tantalum nitride (P-62m, no. 189)
functional: PBEsol
resistivity from phonons at 300 K (in the basal plane): 10.88 μΩ cm
resistivity from phonons at 300 K (along c): 11.03 μΩ cm
electron-phonon coupling constant λ: 0.114
electrons' mean free path at 300 K: 33.44 nm
experiment: resistivity = 128 μΩ cm (ε)